Simulation summary

compound & space group & system & method & formation energy [eV/atom] \\
\hline
Sc3SiS2 & Immm & - & r2SCAN & -1.71 \\
ThMg$_2$C$_2$ & P$\bar{3}$m1, #164 & - & HSE06+D3 & -0.11 \\
NiBi6Br & Cm & no spin & r2SCAN+rVV10 & -0.10 \\
Ni$_2$AlSi$_3$ & C222$_1$, #20 & - & r2SCAN & -0.42 \\